Calculated properties

[HSE06 + a hydrogenic model with r2SCAN's band mass] rock-salt PbSe (Fm-3m), interstitial B (remark: a lower state may be missing; spin-orbit coupling matters here, and is left out; this method missed its lab check): ε(0/+) − E_v = 0.72 eV, donor ionization energy (0/+) = 0.00 eV
[HSE06 + a hydrogenic model with r2SCAN's band mass] gallium aluminum phosphide GaAl₃P₄ (P4̄3m), Naᵢ, alloy with an ordered atomic arrangement (remark: a lower state may be missing; this method missed its lab check): ε(0/+) − E_v = 2.16 eV, donor ionization energy (0/+) = 0.15 eV
[r2SCAN with HSE06 band edges] zinc-blende ZnS, Si_S (remark: may be too deep; the host's gap may be too narrow): ε(+/2+) − E_v = 0.62 eV, E_c − ε(+/2+) = 2.75 eV, ε(0/+) − E_v = 1.03 eV, donor ionization energy (0/+) = 2.34 eV
[G₀W₀@r2SCAN + r2SCAN relaxation energies] gallium aluminum phosphide Ga₃AlP₄ (P4̄3m), Rh_Ga, alloy with an ordered atomic arrangement (remark: less sure for a partly filled d or f shell; a charge may not be stable; a lower state may be missing; not converged with the cell's size; not checked against measurements): ε(+/2+) − E_v = 0.18 eV
[DFT (r2SCAN)] monoclinic HfO2 (P21/c), C on O's site next to Si on Hf's site, on the O site with 4 Hf neighbours at a mean 2.20 Å, net spin 0 μB at charge 0 and 1 μB at charge -1 (remark: it has rearranged away from the named sites; one charge is never the lowest (negative U); this method missed its lab check): acceptor ionization energy (-/0) = 2.44 eV, E_c − ε(-/0) = 2.15 eV
[DFT (r2SCAN)] Sb interstitial in hydrogenated amorphous silicon (a-Si:H, 10 at.% H), cell average, taking the minimum-energy configuration from each cell (remark: not checked against measurements; a learned potential made the glass; a charge between them is left out, as it didn't stay on the guest): ε(-/+) − E_v = 0.61 eV
[hybrid DFT (HSE06)] 4H-SiC (P63mc), Al on Si's site next to a vacancy of C, in its lowest form at each charge (remark: its two charges lie on unlike sites or axes; not checked against measurements): ε(0/+) − E_v = 2.02 eV, pressure derivative of the (+1/0) level position above the valence-band maximum = -3 meV/GPa, ∂(E_CBM − ε(+1/0))/∂P = 6 meV/GPa
[DD-RSH-CAM + a hydrogenic model with r2SCAN's band mass] rutile GeO₂, H_O (remark: the host's gap may be too wide; this method missed its lab check): ε(0/+) − E_v = 5.17 eV, donor ionization energy (0/+) = 0.02 eV
[hybrid DFT (HSE06)] wurtzite AlN (P63mc), Ca on Al's site next to S on N's site, in its lowest form at each charge (remark: the pair may not be bound; not checked against measurements): ε(+/2+) − E_v = 0.20 eV, pressure derivative of the (+2/+1) level position above the valence-band maximum = -4 meV/GPa, ∂(E_CBM − ε(+2/+1))/∂P = 48 meV/GPa
[DD-r2SCAN] zinc-blende InP, nearest-neighbor P_In–Be_In pair, most stable configuration of each charge state: ε(0/+) − E_v = 1.11 eV, pressure derivative of the (+1/0) level position above the valence-band maximum = 17 meV/GPa, ∂(E_CBM − ε(+1/0))/∂P = 71 meV/GPa
[hybrid DFT (HSE06)] indium aluminum phosphide InAlP₂ (P4̄m2), Cr_In (remark: less sure for a partly filled d or f shell; this method missed its lab check): ε(0/+) − E_v = 0.17 eV, donor ionization energy (0/+) = 2.10 eV, acceptor ionization energy (-/0) = 1.01 eV, E_c − ε(-/0) = 1.25 eV
[r2SCAN with HSE06 band edges] scandium aluminum nitride ScAl₇N₈ (Cm), Pt_Sc, alloy with an ordered atomic arrangement (remark: spin-orbit coupling matters here, and is left out; less sure for a partly filled d or f shell; an unsure finite-size correction; the host's gap may be too narrow): ε(3-/2-) − E_v = 4.37 eV, E_c − ε(3-/2-) = 0.97 eV
[DD-RSH-CAM] ferroelectric LiNbO₃ (R3c), vanadium atom occupying a Li lattice site (remark: less sure for a partly filled d or f shell; this method missed its lab check): ε(3+/4+) − E_v = 2.10 eV, E_c − ε(3+/4+) = 4.09 eV, ε(2+/3+) − E_v = 2.85 eV, E_c − ε(2+/3+) = 3.34 eV, ε(+/2+) − E_v = 4.60 eV, E_c − ε(+/2+) = 1.59 eV
[DFT (r2SCAN)] β-Si₃N₄, nearest-neighbor Ti_Si–P_Si pair, most stable configuration of each charge state (remark: not checked against measurements): ε(2-/0) − E_v = 3.70 eV, pressure derivative of the (0/-2) level position above the valence-band maximum = 17 meV/GPa, ∂(E_CBM − ε(0/-2))/∂P = -3 meV/GPa
[DD-RSH-CAM] alpha-CaF₂, Clᵢ (remark: a lower state may be missing; the guest may have taken a host atom's site; the carriers may be the host's own; a charge may not be stable; the host's gap may be too wide; this method missed its lab check): ε(+/3+) − E_v = 3.38 eV, E_c − ε(+/3+) = 9.96 eV
[DFT (r2SCAN)] rock-salt MgO, nearest-neighbor Na_Mg–N_O pair, most stable configuration of each charge state (remark: not checked against measurements): acceptor ionization energy (-/0) = 0.95 eV, pressure derivative of the (0/-1) level position above the valence-band maximum = 3 meV/GPa, ∂(E_CBM − ε(0/-1))/∂P = 58 meV/GPa
[hybrid DFT (HSE06)] Al8SbAs7 (F-43m), I on As's site, an ordered alloy, on the 4b site with 4 Al neighbours at a mean 2.48 Å (remark: a less sure level; may be too deep; a charge may not be stable): ε(+/2+) − E_v = 1.32 eV, E_c − ε(+/2+) = 0.34 eV, ε(0/+) − E_v = 1.46 eV, donor ionization energy (0/+) = 0.20 eV
[DFT (r2SCAN)] wurtzite GaN, nearest-neighbor V_Ga–Ca_Ga pair, spin-polarized, total moment 1 μB at charge state -1 and 2 μB at charge state -2, not the lowest-energy structure but a metastable one at charge state -2 (remark: one charge is never the lowest (negative U); the pair isn't bound at some charges; one charge would lose its carrier to a band; this method missed its lab check): ε(2-/-) − E_v = 2.46 eV, E_c − ε(2-/-) = -0.09 eV
[dielectric-dependent range-separated hybrid r2SCAN] free-standing hexagonal BN monolayer with one B atom replaced by Mn (remark: such values missed their lab check): ε(0/+) − E_v = 1.78 eV, (+1/0) transition level referenced to vacuum = -6.06 eV, acceptor ionization energy (-/0) = 4.53 eV, (0/-1) transition level referenced to vacuum = -3.32 eV
[r2SCAN with HSE06 band edges] lead zirconium titanium oxide Pb₂ZrTiO₆ (R3m), Li_Zr (remark: the host's gap is unsure; the carriers probably lie mostly on the host's atoms): ε(3-/-) − E_v = 0.55 eV, E_c − ε(3-/-) = 3.33 eV
[hybrid DFT (HSE06)] indium gallium zinc oxide InGaZnO₄ (P2/m), nearest-neighbor Oᵢ–Oᵢ pair, cation-ordered structure, total magnetic moment 1 μB for q = +1 and 0 μB for q = 0 (remark: one charge is never the lowest (negative U); the pair isn't bound at some charges): ε(0/+) − E_v = 0.74 eV, donor ionization energy (0/+) = 2.28 eV
[DD-r2SCAN] rutile SnO2 (P42/mnm), In on Sn's site next to Nb on Sn's site, in its lowest form at each charge (remark: not checked against measurements): ε(0/+) − E_v = 0.86 eV, pressure derivative of the (+1/0) level position above the valence-band maximum = -7 meV/GPa, ∂(E_CBM − ε(+1/0))/∂P = 60 meV/GPa
[hybrid DFT (HSE06)] bixbyite In₂O₃ (Ia3̄), nearest-neighbor V_In–Mg_In pair, In sites with 6 O ligands, mean bond length 2.18 Å, and 6 O ligands, mean bond length 2.19 Å, net spin moment 4 μB when the charge is +2 and 3 μB when it is +1 (remark: the same atoms are lower as another defect; the host itself traps this carrier about as well): ε(+/2+) − E_v = 0.44 eV, E_c − ε(+/2+) = 2.17 eV
[r2SCAN with HSE06 band edges] InAl3P4 (P-43m), W on Al's site, an ordered alloy (remark: spin-orbit coupling matters here, and is left out; less sure for a partly filled d or f shell; the host's gap may be too narrow): ε(+/2+) − E_v = 0.33 eV, E_c − ε(+/2+) = 2.08 eV, ε(0/+) − E_v = 1.57 eV, donor ionization energy (0/+) = 0.83 eV, acceptor ionization energy (-/0) = 2.13 eV, E_c − ε(-/0) = 0.27 eV
[DD-RSH-CAM] rhombohedral perovskite LaAlO₃, Pdᵢ (remark: a lower state may be missing; less sure for a partly filled d or f shell; r2SCAN misplaces the host's 4f levels; the host's gap may be too wide; this method missed its lab check): ε(+/2+) − E_v = 3.32 eV, E_c − ε(+/2+) = 3.10 eV, ε(0/+) − E_v = 4.34 eV, donor ionization energy (0/+) = 2.08 eV
[DD-PBE0 on r2SCAN geometries] interstitial Pd in amorphous Si₃N₄, cell average, taking the minimum-energy configuration from each cell (remark: not checked against measurements; a learned potential made the glass; the guest binds to a flaw of the glass in some cells): ε(+/2+) − E_v = 1.25 eV, ε(0/+) − E_v = 1.80 eV
[hybrid DFT (HSE06)] Zn₄SeS₃ (P4̄3m), Ni_Zn, alloy with an ordered atomic arrangement (remark: less sure for a partly filled d or f shell; the host's gap may be too narrow; this method missed its lab check): acceptor ionization energy (-/0) = 2.13 eV, E_c − ε(-/0) = 0.90 eV
[DD-r2SCAN] anatase (TiO₂), Cr_Ti, overall spin moment 1 μB when the defect charge is +1, 2 μB when it is 0: ε(0/+) − E_v = 1.28 eV, donor ionization energy (0/+) = 2.69 eV
[r2SCAN+rVV10] Co on Hf's site in free-standing monolayer 1T-HfSe2 (remark: depends on the cell's size; a carrier spreads over the cell; such values missed their lab check): acceptor ionization energy (-/0) = 0.19 eV, E_c − ε(-/0) = 0.76 eV, (0/-1) transition level referenced to vacuum = -5.71 eV
[DFT (r2SCAN)] low quartz (SiO₂), nearest-neighbor Cuᵢ–C_O pair, spin-polarized, total moment 1 μB at charge state -2 and 0 μB at charge state -3, not the lowest-energy structure but a metastable one at charge state -3 (remark: one charge is never the lowest (negative U); an unsure charge correction; this method missed its lab check): ε(3-/2-) − E_v = 6.20 eV, E_c − ε(3-/2-) = 0.40 eV
[hybrid DFT (HSE06)] luzonite Ga₃AlAs₄ (P4̄3m), Au_Al, alloy with an ordered atomic arrangement (remark: not converged with the cell's size; spin-orbit coupling matters here, and is left out; less sure for a partly filled d or f shell; a lower state may be missing): acceptor ionization energy (-/0) = 0.44 eV, E_c − ε(-/0) = 1.23 eV
[DD-r2SCAN] antiferrodistortive SrTiO₃, Pt_Ti, overall spin moment 0 μB when the defect charge is 0, 1 μB when it is -1 (remark: depends on the cell's size; may include a distortion of the host itself): acceptor ionization energy (-/0) = 3.45 eV, E_c − ε(-/0) = 0.30 eV